DFT results

A (11-20) slab of BiTlTe2 (about 11 Å thick, with Sb for the outermost Bi) was studied in DFT-PBEsol, where its mean distance to the nearest neighbour equals 3.075 Å, its height between the outermost atoms equals 8.987 Å and its distance from a replaced site to the nearest atom of the rest of the film equals 2.904 Å.

Within DFT-PBEsol, the (100) surface of TaNbN (P4/nmm) (7.9 Å film) is found to have a density of states within about 0.2 eV of the Fermi level of 0.727 states/eV per atom.

The (010) facet of ordered W0.2Mo0.8C (Amm2) (14.5 Å film) was studied in DFT (r2SCAN), where its work function equals 4.2 eV.

The (110) facet of In4Au (Ccce) (5.6 Å film) was studied in DFT (r2SCAN), where its work function equals 4.1 eV.

Within PET-OMAD-S+D3(BJ) (machine-learned potential), ordered PbSn0.5Si0.5Cl6 (C2) is found to have a formation energy of -1.1 eV per atom.

Within MACE-MPA-0 (machine-learned potential), Pb substituting for Al (site 1 of 3) in InAlN2 (Cm) (1 in 9) is found to have a substitution energy of 4.7 eV.

Within DFT-PBE, the (010) facet of alpha′-Ga2S3 (Cc) (9.8 Å film) is found to have an electron affinity of 4.4 eV.

In the lab, undoped Ge0.8Si0.2 (alloy, Fd-3m) shows a band gap of 0.86 eV (single crystal). Within DFT (LDA), an As-for-Si substitution in ordered Ge0.8Si0.2 (C2/m) (16.7% As) is found to have a theoretical gap between filled and empty levels of 0.000 eV and a theoretical widest gap near the Fermi level of 0.332 eV.

A (110) slab of PbSe (about 13 Å thick, with Sn for the outermost Pb) was studied in r²SCAN+rVV10, where its ionization potential equals 5.2 eV.

Within DFT-PBE, Nb substituting for W in delta-WN (P-6m2) (1 in 18) is found to have a density of states within about 0.4 eV of the Fermi level of 0.517 states/eV per atom.

Experiment gives In (I4/mmm) a mean surface energy of 0.63 J/m² (generally measured just below the melting point). Within rev-vdW-DF2, the (100) facet of body-centered tetragonal In (10.1 Å film) is found to have a surface energy of 0.5 J/m².

The (110) surface of Fe3CoB2 (Fmm2) (5.3 Å film) was studied in DFT (LDA), where its mean distance to the nearest neighbour equals 2.019 Å, its distance between the film's outermost nuclei equals 4.535 Å and its shortest distance between two atoms equals 1.946 Å.

Na2CuTiS4 (P-6m2) was studied in vdW-DF-cx, where its density of states within about 0.4 eV of the Fermi level equals 0.548 states/eV per atom.

The (110) facet of Heusler SnNi2Li (6.4 Å film) was studied in DFT (r2SCAN), where its surface energy equals 1.2 J/m².

Within DFT-PBEsol, the (110) facet of rutile-type ZnF2 (13.3 Å film) is found to have a mean distance to the nearest neighbour of 1.991 Å, a distance between the film's outermost nuclei of 12.74 Å and a shortest distance between two atoms of 1.932 Å.

BiCoTi (F-43m) was studied in LAK, where its theoretical band gap equals 1.1 eV.

Within PET-OMat-S (machine-learned potential), a neutral S-on-Mo antisite in VMoS3Te (P3m1) (24-atom cell, from the pure elements) (remark: doubtful: it includes the strain energy of another functional's geometry) is found to have a formation energy of 4.2 eV.

A neutral Si-on-C antisite (site 5 of 5) in Si6C5Ge (Cm) (24-atom cell, from the pure elements) was studied in DFT-PBE, where its formation energy equals 3.0 eV.

Within DFT-PBEsol, the (11-20) facet of anti-CdI2-type Ti2O (P-3m1) (7.4 Å film) is found to have a surface energy of 2.4 J/m².

Within DFT-PBEsol, pyrite-type NiAs2 (Pa-3) is found to have a bulk modulus of 134 GPa.

Within DFT (r2SCAN), a sheet of Hf2TiSe6 (R-3) (2 layers) is found to have an electron affinity of 5.3 eV.

Within LAK, the (001) facet of LuScO3 (C2/m) (5.9 Å film) is found to have an ionization potential of 6.4 eV.

fluorite-type LaH2 was studied in r²SCAN+D4, where its density of states within about 0.2 eV of the Fermi level equals 0.300 states/eV per atom and its mean Fermi velocity equals 5.393 10⁵ m/s.

Pb2SnSeTe2 (P-3m1) was studied in hybrid DFT (HSE06), where its theoretical smallest direct gap equals 0.608 eV.

The (010) facet of ordered Sn0.5Ge0.5O2 (P21/c) (7.0 Å film) was studied in DFT-PBEsol, where its mean distance to the nearest neighbour equals 1.896 Å, its distance between the film's outermost nuclei equals 6.664 Å and its shortest distance between two atoms equals 1.824 Å.

Within LDA+SOC, W2VNbS7Se (Pm) (remark: doubtful: it includes the strain energy of another functional's geometry) is found to have an energy of mixing from Nb2W2S7Se and V2W2S7Se in the Pm structure of 9.560 meV/atom.

Within DFT-PBEsol, Ge2ScSbTe5 (Cm) is found to have a lattice constant a of 13.24 Å, a lattice constant b of 5.925 Å, a lattice constant c of 9.313 Å, a density of 6.034 g/cm³, a mean distance to the nearest neighbour of 2.810 Å and a β of the conventional cell of 134.3 °.

A (010) film of BaSnS2 (about 12 Å thick, with Sr for the outermost Ba) was studied in HSE06@PBE, where its theoretical smallest direct gap equals 2.432 eV.

The (100) facet of Ni3Pt (C2/m) (8.5 Å film) was studied in DFT-PBE, where its density of states within about 0.2 eV of the Fermi level equals 1.656 states/eV per atom, its spin polarisation near the Fermi level equals -76.17 % and its largest spin moment on one atom equals 0.806 μB.

Within revTPSS, In2AlBO6 (R32) is found to have a mean electron effective mass of 0.31 electron masses.

The (001) facet of IrRu2 (C2/m) (6.2 Å film) was studied in DFT-PBE, where its density of states within about 0.2 eV of the Fermi level equals 1.417 states/eV per atom.

Within BLYP+D3(BJ), the (100) facet of CdZn2O3 (Cmc21) (15.4 Å film) is found to have an ionization potential of 5.9 eV.